formula & system & functional & remark & gas-phase electronic part of the Gibbs energy barrier at 25 °C [kJ/mol] & continuum solvation part of the Gibbs energy barrier at 25 °C [kJ/mol] & zero-point part of the Gibbs energy barrier at 25 °C [kJ/mol] & thermal enthalpy part of the Gibbs energy barrier at 25 °C [kJ/mol] & entropic (-TΔS) part of the Gibbs energy barrier at 25 °C [kJ/mol] \\
\hline
the aqueous cleavage of the Si-N bond of Si(NHSiH3)F2-NHSiH3 (a cluster model of silicon nitride) by two HF & 3 further explicit waters, etchant at 1 mol/L, its parts already together, associative path & ωB97M-V/SMD//B3LYP-D4 & this method missed its lab check; ωB97M-V's Si-N barriers are far below those from measured etch rates & 21.4 & 22.4 & -1.5 & -0.6 & 1.2 \\
NH3-assisted hydrolysis of the Si–Ge bond in the SiGe cluster model SiH(GeH3)2-GeH3 in aqueous solution & reactants plus 3 explicit H2O, etchant conc. 1 M, direct non-adduct route & ωB97M-V/SMD//B3LYP-D4 & this method missed its lab check; ωB97M-V's barriers for Ge and SiGe are far above those from measured etch rates & 29.6 & 4.3 & -6.8 & 3.1 & 49.6 \\